Q: What does r²SCAN+rVV10 give for rhombohedral zirconium aluminum carbide ZrAl₈C₇ in R3̄m?
A: The modulus of rigidity is 131 GPa and the Young's modulus is 316 GPa.

Q: What does r²SCAN+rVV10 give for monoclinic barium lutetium hafnium sulfide BaLu₂Hf₄S₁₂ in C2/m?
A: The modulus of rigidity is 25 GPa and the Young's modulus is 62 GPa.

Q: What does r²SCAN give for monoclinic vanadium oxide V₅O₉ in C2/m?
A: The modulus of rigidity is 61 GPa and the Young's modulus is 159 GPa.

Task: estimate the r²SCAN result for tetragonal GaSeI in I4₁/a.
Answer: modulus of rigidity 5 GPa and Young's modulus 12 GPa

Q: What does r²SCAN+rVV10 give for SeO2 in P212121?
A: The modulus of rigidity is 20 GPa and the Young's modulus is 48 GPa.

Task: estimate the r²SCAN result for orthorhombic cobalt germanide Co₃Ge₂ in Pnma.
Answer: modulus of rigidity 81 GPa and Young's modulus 208 GPa

Task: estimate the r²SCAN result for Sc6CO6 in R-3m.
Answer: modulus of rigidity 87 GPa and Young's modulus 222 GPa

Task: estimate the r²SCAN+rVV10 result for rhombohedral potassium lanthanum telluride KLaTe₂ in R3̄m.
Answer: modulus of rigidity 17 GPa and Young's modulus 43 GPa

Q: What does r²SCAN give for hexagonal hafnium aluminum carbide Hf₂Al₃C₄ in P6₃/mmc?
A: The modulus of rigidity is 169 GPa and the Young's modulus is 398 GPa.

Q: What does r²SCAN give for tetragonal manganese copper arsenide MnCu₃As₂ in P4mm?
A: The modulus of rigidity is 32 GPa and the Young's modulus is 87 GPa.

Q: What does r²SCAN+rVV10 give for hexagonal InGaTeSe in P6₃mc?
A: The modulus of rigidity is 17 GPa and the Young's modulus is 41 GPa.

Task: estimate the r²SCAN+U result for triclinic copper metavanadate in P1̄.
Answer: modulus of rigidity 28 GPa and Young's modulus 68 GPa

Q: What does r²SCAN give for BiNb5O15 in P-1?
A: The modulus of rigidity is 57 GPa and the Young's modulus is 155 GPa.

Task: estimate the r²SCAN+rVV10 result for trigonal Ba₉Sb₂Te₆ in P3̄1m.
Answer: modulus of rigidity 14 GPa and Young's modulus 36 GPa

Q: What does r²SCAN+rVV10 give for VF5 in P1?
A: The modulus of rigidity is 2 GPa and the Young's modulus is 5 GPa.

Task: estimate the r²SCAN+rVV10 result for monoclinic TaNClF in C2/m.
Answer: modulus of rigidity 16 GPa and Young's modulus 39 GPa

Task: estimate the PBEsol result for monoclinic Hf₂Zr₃TaC₃N₃ in P2/m.
Answer: modulus of rigidity 190 GPa and Young's modulus 463 GPa

Q: What does r²SCAN give for monoclinic Li₂Ba₂Mg₂Al₂GeSiN₈ in C2?
A: The modulus of rigidity is 71 GPa and the Young's modulus is 176 GPa.

As measured, Bi2O3 (β (tetragonal)) has a Young's modulus of 90 GPa (490 nm film on fused quartz, (021) oriented, nanoindentation).
Task: estimate the r²SCAN result for epsilon-bismuth oxide.
Answer: modulus of rigidity 26 GPa and Young's modulus 59 GPa

Task: estimate the r²SCAN result for orthorhombic zirconium titanium nitride ZrTi₂N₃ in Immm.
Answer: modulus of rigidity 172 GPa and Young's modulus 426 GPa

Task: estimate the r²SCAN result for V2WS4 in P-1.
Answer: modulus of rigidity 66 GPa and Young's modulus 160 GPa

Q: What does r²SCAN give for TlInSe2 in R-3m?
A: The modulus of rigidity is 22 GPa and the Young's modulus is 56 GPa.

Task: estimate the r²SCAN result for monoclinic K₂SbOF₅ in P2₁/m.
Answer: modulus of rigidity 13 GPa and Young's modulus 34 GPa

Q: What does r²SCAN give for hexagonal ScBC in P6₃/mmc?
A: The modulus of rigidity is 225 GPa and the Young's modulus is 510 GPa.

Q: What does r²SCAN+rVV10 give for rhombohedral lithium strontium bismuth telluride LiSr₇Bi₃Te₃ in R3?
A: The modulus of rigidity is 19 GPa and the Young's modulus is 48 GPa.

Task: estimate the r²SCAN result for trigonal Hg₂Sc₆N₃S₂ in P3̄m1.
Answer: modulus of rigidity 64 GPa and Young's modulus 163 GPa

Q: What does r²SCAN give for tetragonal Mg₂Zn₂Te₃Se in P4̄m2?
A: The modulus of rigidity is 20 GPa and the Young's modulus is 52 GPa.

Q: What does r²SCAN give for Mg3Co8InB8 in P-1?
A: The modulus of rigidity is 68 GPa and the Young's modulus is 175 GPa.

Q: What does r²SCAN+rVV10 give for cubic zinc beryllium selenide Zn₃BeSe₄ in P4̄3m?
A: The modulus of rigidity is 35 GPa and the Young's modulus is 89 GPa.

Q: What does r²SCAN+U give for trigonal Ba₃HgMn₂(SO₄)₆ in P312?
A: The modulus of rigidity is 22 GPa and the Young's modulus is 53 GPa.

Task: estimate the r²SCAN result for hexagonal vanadium rhenium nitride V₃Re₄N₅ in P6̄m2.
Answer: modulus of rigidity 230 GPa and Young's modulus 575 GPa

Task: estimate the r²SCAN+rVV10 result for trigonal Sr₅Te₂S₃ in P3̄m1.
Answer: modulus of rigidity 30 GPa and Young's modulus 73 GPa